First-principles data

| Crystal | Symmetry | Method | ρ × λ (worst axis) [×10⁻¹⁶ Ω m²] |
|---|---|---|---|
| orthorhombic Nb5Rh | No. 65 | r²SCAN | 9.28 |